Calculated properties

[DFT-PBEsol] polar orthorhombic (Pca21) ZrO2 with uncompensated vacancies on 1.56% of the O sites, (111) film at 0% biaxial strain, Zr32O63 cell, uniform polarization reversal with oxygen crossing the cation planes, through Pbcm (remark: the same calculation in r2SCAN+rVV10 missed its lab check; real films switch at far lower fields): intrinsic switching field from the maximum slope of the energy path, forward = 13.9 MV/cm, intrinsic coercive field for backward switching, from the steepest slope of the energy path = 14.0 MV/cm
[DFT (r2SCAN)] wurtzite GaN with Mg on 16.7% of the cation sites and Zr on 16.7% of the cation sites, (0001) film at +2% biaxial strain, one quasi-random Ga32Mg8Zr8N48 cell, uniform polarization reversal through the layered hexagonal structure (remark: the same calculation in r2SCAN+rVV10 missed its lab check; real films switch at far lower fields): intrinsic switching field from the maximum slope of the energy path, forward = 21.0 MV/cm, intrinsic coercive field for backward switching, from the steepest slope of the energy path = 21.0 MV/cm
[r2SCAN+rVV10] orthorhombic Pca2₁ Hf₀.₅Zr₀.₅O₂, (011) epitaxial film, biaxial strain of +2%, alloy modelled by one Hf₁₆Zr₁₆O₆₄ SQS, spatially uniform switching where the spacer layers turn polar and the polar layers turn into spacers (remark: this method missed its lab check; real films switch at far lower fields): intrinsic switching field from the maximum slope of the energy path, forward = 12.5 MV/cm, intrinsic coercive field for backward switching, from the steepest slope of the energy path = 12.4 MV/cm
[r2SCAN+rVV10] polar o-HfO₂ with 12.5% of the cations replaced by Ti, (111) epitaxial film, biaxial strain of 0%, alloy modelled by one Hf₂₈Ti₄O₆₄ SQS, spatially uniform switching where the spacer layers turn polar and the polar layers turn into spacers (remark: this method missed its lab check; real films switch at far lower fields): intrinsic switching field from the maximum slope of the energy path, forward = 9.3 MV/cm, intrinsic coercive field for backward switching, from the steepest slope of the energy path = 9.5 MV/cm
[DFT-PBEsol] polar orthorhombic (Pca21) ZrO2 with Sn on 6.25% of the cation sites, (111) film at +2% biaxial strain, one quasi-random Zr30Sn2O64 cell, uniform polarization reversal with the polar and spacer layers swapping roles (remark: the same calculation in r2SCAN+rVV10 missed its lab check; another path to the same state is lower; real films switch at far lower fields): intrinsic switching field from the maximum slope of the energy path, forward = 11.3 MV/cm, intrinsic coercive field for backward switching, from the steepest slope of the energy path = 11.3 MV/cm
[DFT-PBEsol] polar orthorhombic (Pca21) Hf0.5Zr0.5O2 with Y on 12.5% of the cation sites and W on 6.25% of the cation sites, stress-free, one quasi-random Hf13Zr13Y4W2O64 cell, uniform polarization reversal with the polar and spacer layers swapping roles (remark: the same calculation in r2SCAN+rVV10 missed its lab check; real films switch at far lower fields): intrinsic switching field from the maximum slope of the energy path, forward = 11.9 MV/cm, intrinsic coercive field for backward switching, from the steepest slope of the energy path = 6.6 MV/cm
[DFT-PBEsol] polar o-HfO₂ with 12.5% of the cations replaced by Ce, (001) thin film, in-plane biaxial strain 0%, one Hf₂₈Ce₄O₆₄ quasirandom supercell, homogeneous ferroelectric switching along the Pbcm path in which O²⁻ penetrates the cation planes (remark: the same calculation in r2SCAN+rVV10 missed its lab check; real films switch at far lower fields): intrinsic switching field from the maximum slope of the energy path, forward = 16.7 MV/cm, intrinsic coercive field for backward switching, from the steepest slope of the energy path = 16.7 MV/cm
[DFT (LDA)] O-doped wurtzite AlN with O on 6.25% of anion sites and charge-compensating vacancies on 2.08% of cation sites, (0001) film at 0% biaxial strain, Al47N45O3 cell, uniform polarization reversal through the layered hexagonal structure (remark: the same calculation in r2SCAN+rVV10 missed its lab check; real films switch at far lower fields): intrinsic switching field from the maximum slope of the energy path, forward = 36.6 MV/cm, intrinsic coercive field for backward switching, from the steepest slope of the energy path = 36.5 MV/cm